Relaxed structures from a DFT study of interstitial Pt at the 90° Shockley partial in Si (Fd-3m)

They can include metastable forms and reference structures, such as a clean host or a free molecule. Learned potentials proposed many of the starting structures, and made any amorphous part.

The defect in the dipole's cell (PtSi576, charge -2), relaxed in r2SCAN:
577
Lattice="18.8433 -18.9121 -0.0004 21.0148 18.9121 -0.0003 0 0 15.3992" pbc="T T T"
Si 16.461 -12.997 0.033
Si 23.083 -12.992 0.043
Si 18.67 -12.203 0.033
Si 25.253 -12.156 0.041
Si 11.926 -9.865 0.026
Si 25.222 -9.822 -0.001
Si 7.472 -6.665 0.046
Si 9.702 -5.795 0.043
Si 31.769 -2.861 0.027
Si 30.708 5.794 0.026
Si 32.947 6.648 0.04
Si 26.252 9.045 0.007
Si 21.785 9.847 -0.001
Si 28.492 9.848 0.031
Si 15.158 12.204 0.035
Si 21.754 12.206 0.027
Si 17.352 12.987 0.012
Si 23.97 12.994 0.039
Si 17.269 15.329 0.034
Si 21.01 -16.153 0.084
Si 16.541 -15.358 0.055
Si 9.693 -3.378 0.064
Si 5.071 -2.75 0.096
Si 38.125 -0.411 0.072
Si 35.94 0.397 0.094
Si 35.344 2.711 0.095
Si 8.647 2.9 0.128
Si 30.713 3.39 0.051
Si 4.341 3.567 0.093
Si 23.876 15.355 0.072
Si 19.453 16.138 0.053
Si 4.749 -0.393 0.244
Si 2.495 0.401 0.164
Si 9.093 0.621 0.526
Si 33.013 0.69 0.857
Si 11.358 0.632 1.427
Si 15.734 -0.397 1.702
Si 13.143 -3.479 1.826
Si 19.884 -3.546 1.847
Si 15.441 -2.744 1.828
Si 22.116 -2.74 1.85
Si 28.907 -0.571 1.783
Si 22.361 -0.387 1.805
Si 17.993 0.394 1.774
Si 24.603 0.401 1.787
Si 18.276 2.744 1.83
Si 11.774 2.914 1.788
Si 20.513 3.546 1.849
Si 13.987 3.601 1.811
Si 15.303 -12.229 1.948
Si 15.286 -9.856 1.922
Si 21.94 -9.849 1.924
Si 28.52 -9.785 1.879
Si 17.515 -9.064 1.916
Si 24.133 -9.041 1.92
Si 30.735 -6.769 1.886
Si 17.549 -6.7 1.881
Si 24.15 -6.699 1.89
Si 13.078 -5.861 1.879
Si 19.779 -5.906 1.88
Si 26.35 -5.925 1.876
Si 26.408 -3.59 1.859
Si 28.611 -2.886 1.864
Si 35.004 -2.795 1.949
Si 34.777 -0.463 1.912
Si 24.952 2.743 1.866
Si 27.256 3.469 1.885
Si 27.33 5.848 1.91
Si 14.049 5.941 1.851
Si 20.626 5.906 1.879
Si 16.254 6.713 1.872
Si 22.861 6.694 1.893
Si 9.685 6.81 1.869
Si 16.273 9.06 1.906
Si 22.896 9.057 1.921
Si 11.904 9.826 1.881
Si 25.129 9.84 1.934
Si 18.474 9.855 1.915
Si 18.438 12.208 1.946
Si 17.69 -16.149 1.983
Si 19.886 -15.356 2
Si 13.077 -13.051 1.972
Si 19.784 -13 1.963
Si 21.979 -12.203 1.962
Si 10.808 -9.039 1.953
Si 10.822 -6.633 1.956
Si 6.318 -5.892 1.975
Si 32.892 -5.891 1.951
Si 6.247 -3.519 2.009
Si 32.809 -3.533 2.007
Si 8.467 -2.652 2.024
Si 31.86 2.577 1.99
Si 5.442 2.769 2.029
Si 34.11 3.475 1.987
Si 7.568 3.665 2.04
Si 7.509 5.997 1.972
Si 29.593 6.609 1.959
Si 29.604 9.016 1.956
Si 25.106 12.211 1.96
Si 20.64 12.996 1.957
Si 20.541 15.35 1.988
Si 22.737 16.148 2.004
Si 1.431 -0.401 2.089
Si 39.043 0.404 2.057
Pt 31.091 0.255 2.157
Si 5.817 0.422 2.193
Si 8.093 -0.312 2.383
Si 12.372 -0.305 3.422
Si 14.663 0.406 3.603
Si 12.022 -2.649 3.742
Si 19.056 -0.402 3.715
Si 25.587 -0.407 3.734
Si 27.82 0.294 3.665
Si 21.303 0.406 3.738
Si 14.992 2.751 3.729
Si 10.772 3.764 3.738
Si 18.626 -9.855 3.846
Si 25.223 -9.822 3.849
Si 14.158 -9.063 3.843
Si 20.839 -9.059 3.844
Si 27.419 -9.039 3.808
Si 14.189 -6.68 3.808
Si 20.865 -6.701 3.811
Si 27.419 -6.72 3.8
Si 29.638 -6.03 3.801
Si 16.442 -5.91 3.801
Si 23.075 -5.9 3.811
Si 29.635 -3.724 3.793
Si 16.54 -3.546 3.761
Si 23.167 -3.546 3.784
Si 18.799 -2.755 3.769
Si 25.378 -2.76 3.779
Si 28.336 2.626 3.821
Si 21.592 2.757 3.777
Si 17.213 3.541 3.757
Si 23.853 3.544 3.792
Si 17.318 5.899 3.792
Si 23.964 5.906 3.818
Si 10.778 6.07 3.781
Si 12.997 6.748 3.782
Si 19.535 6.697 3.807
Si 26.22 6.671 3.833
Si 12.998 9.068 3.804
Si 19.568 9.055 3.835
Si 21.785 9.845 3.849
Si 15.187 9.864 3.828
Si 21.01 -16.154 3.931
Si 16.533 -15.37 3.902
Si 16.442 -13.007 3.878
Si 23.083 -12.992 3.892
Si 18.658 -12.216 3.88
Si 25.254 -12.155 3.891
Si 11.918 -9.87 3.876
Si 7.473 -6.665 3.895
Si 9.703 -5.796 3.892
Si 9.695 -3.378 3.913
Si 5.072 -2.752 3.945
Si 37.89 -0.395 3.949
Si 35.593 0.391 3.95
Si 35.322 2.752 3.906
Si 30.68 3.324 3.915
Si 4.341 3.567 3.942
Si 30.697 5.757 3.899
Si 32.928 6.64 3.887
Si 26.251 9.05 3.858
Si 28.492 9.848 3.88
Si 15.145 12.206 3.858
Si 21.755 12.204 3.877
Si 17.33 13.008 3.871
Si 23.971 12.992 3.889
Si 17.231 15.359 3.902
Si 23.876 15.352 3.921
Si 19.409 16.163 3.907
Si 31.72 -2.736 3.953
Si 2.506 0.403 4.012
Si 8.648 2.9 3.977
Si 4.756 -0.394 4.094
Si 31.057 -0.473 4.389
Si 9.097 0.621 4.374
Si 11.361 0.632 5.276
Si 28.926 -0.644 5.471
Si 15.733 -0.397 5.556
Si 17.991 0.394 5.633
Si 11.775 2.915 5.637
Si 28.517 -9.789 5.729
Si 30.73 -6.777 5.728
Si 17.548 -6.699 5.733
Si 24.143 -6.709 5.739
Si 13.079 -5.862 5.728
Si 19.778 -5.906 5.733
Si 26.343 -5.944 5.724
Si 26.384 -3.616 5.708
Si 13.143 -3.479 5.676
Si 19.881 -3.547 5.703
Si 28.584 -2.932 5.701
Si 15.441 -2.745 5.68
Si 22.112 -2.742 5.708
Si 22.349 -0.388 5.68
Si 24.584 0.407 5.674
Si 18.275 2.744 5.682
Si 24.939 2.749 5.724
Si 20.511 3.547 5.705
Si 27.24 3.484 5.734
Si 13.988 3.602 5.661
Si 14.05 5.941 5.702
Si 20.625 5.906 5.731
Si 16.253 6.715 5.717
Si 22.86 6.695 5.746
Si 9.685 6.806 5.718
Si 16.272 9.062 5.746
Si 11.901 9.82 5.728
Si 17.685 -16.15 5.832
Si 19.884 -15.358 5.845
Si 13.081 -13.029 5.813
Si 19.779 -13.002 5.81
Si 15.309 -12.221 5.8
Si 21.976 -12.207 5.81
Si 21.936 -9.854 5.773
Si 15.286 -9.85 5.772
Si 17.516 -9.063 5.767
Si 10.808 -9.037 5.803
Si 24.129 -9.048 5.77
Si 10.822 -6.631 5.806
Si 6.319 -5.892 5.824
Si 32.899 -5.94 5.792
Si 32.819 -3.6 5.828
Si 34.966 -2.75 5.834
Si 34.161 3.512 5.838
Si 27.324 5.86 5.762
Si 7.508 5.996 5.822
Si 29.588 6.619 5.809
Si 29.602 9.023 5.809
Si 22.896 9.057 5.771
Si 25.129 9.841 5.786
Si 18.473 9.856 5.76
Si 18.435 12.209 5.787
Si 25.107 12.212 5.81
Si 20.635 13.003 5.799
Si 20.533 15.36 5.826
Si 22.732 16.149 5.845
Si 6.249 -3.519 5.857
Si 8.469 -2.653 5.872
Si 1.407 -0.403 5.906
Si 34.553 -0.408 5.934
Si 39.004 0.401 5.863
Si 31.934 2.661 5.869
Si 5.443 2.768 5.876
Si 7.569 3.665 5.889
Si 5.824 0.422 6.039
Si 8.098 -0.313 6.232
Si 32.258 0.323 6.191
Si 12.37 -0.305 7.272
Si 28 0.302 7.443
Si 25.714 -0.397 7.55
Si 14.659 0.406 7.453
Si 29.639 -6.047 7.65
Si 29.635 -3.744 7.63
Si 16.541 -3.543 7.614
Si 23.185 -3.533 7.637
Si 18.799 -2.753 7.625
Si 25.403 -2.745 7.628
Si 12.021 -2.649 7.591
Si 19.056 -0.4 7.576
Si 21.304 0.406 7.609
Si 28.38 2.651 7.643
Si 14.99 2.751 7.579
Si 21.592 2.757 7.634
Si 17.211 3.544 7.607
Si 10.773 3.765 7.588
Si 17.317 5.902 7.639
Si 10.778 6.07 7.631
Si 12.996 6.751 7.632
Si 16.453 -12.995 7.73
Si 23.082 -12.993 7.741
Si 18.668 -12.207 7.73
Si 25.254 -12.156 7.74
Si 11.924 -9.861 7.727
Si 18.633 -9.847 7.697
Si 25.222 -9.823 7.699
Si 14.162 -9.057 7.695
Si 20.847 -9.052 7.694
Si 27.418 -9.044 7.659
Si 7.472 -6.661 7.745
Si 14.191 -6.675 7.659
Si 20.876 -6.693 7.662
Si 27.418 -6.726 7.651
Si 16.443 -5.907 7.653
Si 23.088 -5.889 7.661
Si 9.703 -5.795 7.742
Si 23.854 3.544 7.653
Si 30.708 5.789 7.747
Si 23.963 5.906 7.672
Si 19.533 6.699 7.656
Si 26.22 6.67 7.69
Si 32.944 6.652 7.739
Si 12.997 9.072 7.654
Si 19.567 9.057 7.682
Si 26.251 9.05 7.711
Si 21.783 9.849 7.696
Si 15.193 9.851 7.675
Si 28.49 9.853 7.732
Si 15.159 12.186 7.705
Si 21.752 12.209 7.72
Si 17.339 13.005 7.715
Si 23.969 12.995 7.735
Si 17.242 15.357 7.743
Si 21.009 -16.154 7.776
Si 16.554 -15.356 7.757
Si 9.695 -3.378 7.762
Si 31.767 -2.87 7.795
Si 5.071 -2.751 7.789
Si 37.959 -0.392 7.8
Si 2.494 0.401 7.836
Si 35.702 0.4 7.809
Si 35.355 2.756 7.765
Si 8.649 2.901 7.826
Si 30.723 3.376 7.768
Si 4.341 3.566 7.789
Si 23.875 15.355 7.765
Si 19.421 16.16 7.755
Si 4.749 -0.393 7.928
Si 31.332 -0.594 8.219
Si 9.1 0.623 8.222
Si 11.361 0.633 9.125
Si 29.104 -0.597 9.277
Si 15.727 -0.396 9.408
Si 13.141 -3.477 9.527
Si 28.655 -2.884 9.541
Si 15.438 -2.743 9.531
Si 22.415 -0.387 9.518
Si 17.983 0.398 9.485
Si 24.687 0.395 9.51
Si 18.271 2.748 9.534
Si 11.774 2.915 9.488
Si 13.986 3.603 9.512
Si 15.292 -9.843 9.624
Si 21.947 -9.842 9.623
Si 28.519 -9.789 9.581
Si 17.523 -9.057 9.618
Si 24.142 -9.032 9.62
Si 30.734 -6.771 9.586
Si 17.554 -6.694 9.583
Si 24.165 -6.687 9.589
Si 32.921 -5.977 9.644
Si 13.079 -5.859 9.579
Si 19.786 -5.901 9.583
Si 26.37 -5.911 9.574
Si 26.436 -3.572 9.554
Si 19.892 -3.541 9.553
Si 22.128 -2.736 9.56
Si 24.972 2.744 9.567
Si 20.508 3.549 9.556
Si 27.279 3.464 9.587
Si 27.337 5.848 9.61
Si 14.049 5.942 9.552
Si 20.623 5.908 9.58
Si 16.254 6.711 9.568
Si 22.857 6.697 9.596
Si 9.685 6.807 9.569
Si 16.276 9.055 9.597
Si 22.894 9.059 9.619
Si 11.901 9.824 9.581
Si 25.127 9.843 9.635
Si 18.476 9.853 9.608
Si 18.442 12.207 9.634
Si 20.642 12.999 9.648
Si 17.705 -16.143 9.685
Si 19.9 -15.35 9.695
Si 13.095 -13.022 9.667
Si 19.79 -12.993 9.66
Si 15.32 -12.213 9.653
Si 21.986 -12.196 9.66
Si 10.811 -9.034 9.655
Si 10.823 -6.629 9.657
Si 6.317 -5.888 9.672
Si 32.865 -3.651 9.69
Si 6.248 -3.517 9.704
Si 35.001 -2.764 9.68
Si 8.468 -2.652 9.72
Si 39.062 0.411 9.709
Si 31.974 2.647 9.711
Si 5.443 2.769 9.724
Si 34.19 3.519 9.691
Si 7.569 3.665 9.738
Si 7.508 5.997 9.672
Si 29.594 6.627 9.662
Si 29.604 9.03 9.657
Si 25.106 12.214 9.658
Si 20.543 15.355 9.674
Si 22.741 16.148 9.694
Si 1.444 -0.4 9.753
Si 34.699 -0.407 9.774
Si 5.823 0.422 9.878
Si 32.445 0.314 10.012
Si 8.096 -0.312 10.075
Si 12.365 -0.304 11.124
Si 14.654 0.408 11.304
Si 12.018 -2.648 11.442
Si 19.07 -0.399 11.412
Si 25.815 -0.388 11.407
Si 28.171 0.265 11.372
Si 21.325 0.405 11.434
Si 14.988 2.752 11.43
Si 10.77 3.762 11.438
Si 18.64 -9.84 11.547
Si 25.229 -9.814 11.549
Si 14.166 -9.053 11.545
Si 20.854 -9.044 11.544
Si 27.424 -9.031 11.509
Si 14.193 -6.672 11.508
Si 20.885 -6.686 11.511
Si 27.431 -6.708 11.503
Si 29.648 -6.013 11.504
Si 16.446 -5.904 11.502
Si 23.1 -5.879 11.51
Si 29.661 -3.701 11.496
Si 16.543 -3.541 11.462
Si 23.21 -3.522 11.483
Si 18.801 -2.751 11.47
Si 25.435 -2.726 11.478
Si 28.414 2.635 11.504
Si 21.601 2.757 11.475
Si 17.208 3.547 11.46
Si 23.865 3.541 11.491
Si 17.315 5.905 11.494
Si 23.966 5.905 11.516
Si 10.777 6.068 11.481
Si 12.995 6.749 11.483
Si 19.533 6.698 11.506
Si 26.223 6.666 11.534
Si 12.998 9.07 11.506
Si 19.568 9.055 11.531
Si 15.199 9.837 11.529
Si 21.785 9.845 11.546
Si 21.019 -16.149 11.628
Si 16.573 -15.348 11.61
Si 16.465 -12.988 11.582
Si 23.088 -12.987 11.592
Si 18.677 -12.2 11.581
Si 25.258 -12.149 11.591
Si 11.929 -9.859 11.577
Si 7.47 -6.658 11.594
Si 9.702 -5.794 11.593
Si 9.692 -3.377 11.613
Si 31.809 -2.86 11.618
Si 5.075 -2.751 11.64
Si 38.037 -0.391 11.641
Si 35.813 0.415 11.643
Si 35.381 2.76 11.621
Si 30.745 3.375 11.607
Si 4.348 3.572 11.639
Si 30.721 5.79 11.588
Si 32.955 6.654 11.593
Si 26.251 9.049 11.557
Si 28.489 9.857 11.579
Si 15.172 12.167 11.563
Si 21.757 12.203 11.569
Si 17.35 12.994 11.564
Si 23.972 12.993 11.586
Si 17.261 15.343 11.595
Si 23.88 15.353 11.615
Si 19.439 16.154 11.605
Si 2.527 0.408 11.682
Si 8.645 2.899 11.677
Si 4.768 -0.392 11.776
Si 31.484 -0.564 12
Si 9.088 0.62 12.074
Si 11.353 0.631 12.977
Si 29.266 -0.568 13.327
Si 15.731 -0.396 13.252
Si 17.989 0.397 13.323
Si 24.679 0.395 13.327
Si 11.771 2.914 13.339
Si 28.519 -9.787 13.43
Si 30.734 -6.763 13.436
Si 17.556 -6.692 13.431
Si 24.173 -6.677 13.439
Si 13.079 -5.859 13.428
Si 19.787 -5.899 13.43
Si 26.378 -5.893 13.425
Si 13.141 -3.478 13.376
Si 19.894 -3.54 13.397
Si 26.459 -3.548 13.409
Si 28.683 -2.849 13.421
Si 15.439 -2.743 13.378
Si 22.13 -2.735 13.4
Si 22.413 -0.386 13.35
Si 18.275 2.747 13.38
Si 24.971 2.742 13.409
Si 20.513 3.549 13.4
Si 27.276 3.461 13.429
Si 13.984 3.602 13.362
Si 14.048 5.941 13.403
Si 20.625 5.908 13.429
Si 16.252 6.715 13.425
Si 22.86 6.695 13.443
Si 9.685 6.808 13.418
Si 11.901 9.83 13.429
Si 17.712 -16.139 13.543
Si 19.904 -15.346 13.547
Si 13.107 -13.026 13.52
Si 19.793 -12.99 13.513
Si 15.327 -12.209 13.504
Si 21.988 -12.192 13.511
Si 15.296 -9.841 13.473
Si 21.951 -9.837 13.474
Si 17.525 -9.055 13.467
Si 10.811 -9.035 13.503
Si 24.146 -9.024 13.47
Si 10.823 -6.63 13.506
Si 32.927 -5.976 13.491
Si 6.317 -5.89 13.526
Si 32.87 -3.653 13.528
Si 35.015 -2.772 13.522
Si 39.123 0.422 13.548
Si 27.337 5.846 13.453
Si 7.508 5.997 13.522
Si 29.592 6.629 13.499
Si 29.603 9.03 13.5
Si 16.273 9.062 13.461
Si 22.895 9.058 13.47
Si 18.478 9.847 13.46
Si 25.128 9.841 13.485
Si 18.447 12.196 13.485
Si 25.105 12.212 13.51
Si 20.647 12.991 13.497
Si 20.555 15.343 13.523
Si 22.748 16.147 13.544
Si 6.246 -3.517 13.558
Si 8.465 -2.652 13.573
Si 1.482 -0.397 13.597
Si 34.843 -0.405 13.591
Si 31.978 2.679 13.556
Si 5.441 2.769 13.578
Si 34.202 3.516 13.552
Si 7.567 3.665 13.589
Si 5.812 0.421 13.741
Si 32.626 0.393 13.803
Si 8.089 -0.312 13.933
Si 12.368 -0.305 14.972
Si 27.998 0.285 15.195
Si 14.659 0.406 15.151
Si 16.542 -3.543 15.309
Si 23.194 -3.53 15.33
Si 18.801 -2.753 15.315
Si 25.412 -2.734 15.326
Si 12.02 -2.649 15.292
Si 31.101 -0.625 15.297
Si 19.064 -0.4 15.254
Si 25.707 -0.387 15.267
Si 21.316 0.405 15.269
Si 14.991 2.751 15.278
Si 21.599 2.756 15.322
Si 17.212 3.543 15.307
Si 23.863 3.539 15.336
Si 10.771 3.765 15.289
Si 17.317 5.901 15.344
Si 10.778 6.071 15.331
Si 12.996 6.753 15.332
Si 18.637 -9.844 15.397
Si 14.163 -9.057 15.394
Si 20.85 -9.048 15.393
Si 27.416 -9.042 15.357
Si 14.191 -6.675 15.358
Si 20.879 -6.69 15.36
Si 27.415 -6.723 15.352
Si 29.631 -6.043 15.361
Si 16.444 -5.907 15.35
Si 23.092 -5.885 15.359
Si 29.642 -3.742 15.358
Si 28.378 2.639 15.36
Si 23.967 5.902 15.365
Si 19.534 6.699 15.357
Si 26.225 6.663 15.381
Si 12.998 9.075 15.354
Si 19.568 9.057 15.386
Si 15.19 9.864 15.391
